At the PBEsol ΔSCF on r2SCAN+rVV10 geometries level, a surface Hf atom (bonded to 6 O, and to F of the adsorbate; 0.8 Å below the adsorbate-free surface's top heavy atom) beside reacted ClF3 (split into ClF (on O) and 2 × F (on Hf)) on HfO₂(1̄11) (monoclinic, clean surface) (coverage 0.76 per nm²) (remark: its lab check passed, but had no case like this; other products may be lower; less sure for a transition metal in a compound) shows a XPS chemical shift of Hf 4f7/2 from the substrate component of -0.05 eV.